Cu<sub>4</sub>Te<sub>5</sub>Se [Pmmn, no. 59] by r²SCAN+rVV10 → rigidity modulus 14 GPa, E-modulus 39 GPa
Al<sub>3</sub>FeNb<sub>2</sub> [P6<sub>3</sub>/mmc, no. 194] by r²SCAN → mean formation energy of a set of vacancies 2.44 eV
Y4Mg3Si2 [P2/m] by r²SCAN → mean atomic volume 24.9 Å3/atom
Ti<sub>8</sub>In<sub>2</sub>N<sub>7</sub> [P-6m2, no. 187] by LDA → density 6.33 g cm⁻³, E<sub>compound</sub> − E<sub>competing</sub> phases 72 meV per atom, electronic density of states at the Fermi level N(E<sub>F</sub>) 0.32 per eV per atom
BO [R-3m, no. 166] by rev-vdW-DF2 → density 1.75 g cm⁻³, E<sub>compound</sub> − E<sub>competing</sub> phases 268 meV per atom
InCdNaI<sub>4</sub> [Pnma, no. 62] by r²SCAN → bulk elastic modulus 15 GPa
Sr5V3O13 [P-3], no spin by r²SCAN+U → formation energy from the elements -3.00 eV atom⁻¹
Mo<sub>5</sub>Ba<sub>6</sub>BO<sub>23</sub> [P-1, no. 2], nonmagnetic calculation by r²SCAN+U → density 4.65 g cm⁻³
Al<sub>2</sub>Ni<sub>10</sub>Y<sub>5</sub> [Imm2, no. 44], compare: mixture by LDA → V<sub>LDA</sub> 15.27 Å3/atom, E<sub>f</sub> (LDA) -0.481 eV atom⁻¹
Hf<sub>2</sub>AsN<sub>2</sub> (01-12) surface [P-3m1, no. 164] by r²SCAN → E<sub>surf</sub> 0.81 J m-2
Al<sub>6</sub>As<sub>4</sub>S<sub>3</sub> [Cmc2<sub>1</sub>, no. 36], Ge on the As site by r²SCAN+rVV10, against HSE06's band edges → dopant acceptor ionization energy E<sub>A</sub> − E<sub>V</sub> 0.76 eV, ionisation energy of the defect's deepest level with respect to the closer band edge 0.76 eV
CsCuHfSe3 [Cmcm] by r²SCAN → magnetic moment 0.00 μB/atom